Q: What does r2SCAN+rVV10 give for β-NaFeO2-type CdGeN2?
A: The formation energy is -0.17 eV/atom.

Task: estimate the r2SCAN+rVV10 result for the (210) facet of CuAu-ordered In0.5Ga0.5Sb in P-4m2.
Answer: surface energy 0.65 J/m2

Q: What does r2SCAN+U give for the chromium rhodium oxide CrRh3O6 in P21/c?
A: The formation energy is -1.33 eV/atom.

Q: What does r²SCAN give for the lutetium zirconium oxide Lu2ZrO5 in I-4m2?
A: The net magnetic moment is 0.00 μB/atom.

Q: What does r2SCAN+rVV10 give for the Nb-Sn compound NbSn2 in I4/mcm?
A: The net magnetic moment is 0.00 μB/atom.

Q: What does HSE06 fit to orders, Monte Carlo give for the manganese beryllium arsenide Mn2BeAs2 in P42/nmc (couplings: orders-hse06, transition: Néel, kelvin: 300) (remark: classical, and 536 K with the quantum factor)?
A: The Néel temperature by the fit to orders in HSE06 is 378 K.

Task: estimate the r²SCAN result for the Mn-Co-Al compound MnCo4Al3 in Pmmm (remark: the magnetic order is undecided).
Answer: net magnetic moment 0.58 μB/atom

Task: estimate the r2SCAN+U result for ordered CoIn0.5Al0.5O3 in P21/c.
Answer: formation energy -1.88 eV/atom